Crystal	Symmetry	Method	Remark	E_mix (ref. LuYIr6B4 and LuYIr6C4, both P6/mmm) [meV/atom]
LuYIr6B2C2	P-6m2, #187	DFT (PBE)	doubtful: the cell and its end members may not have kept one structure	-6.115
LuYIr6B3C	P-6m2, #187	revPBE	doubtful: it includes the strain energy of another functional's geometry	-5.405